Formula & Space group & Theory & Formation enthalpy [eV/atom] \\
\hline
Zr$_2$AuIn & P4/mmm & r²SCAN & -0.5 \\
Mn$_3$WO$_6$ & R3 & r2SCAN+U & -2.1 \\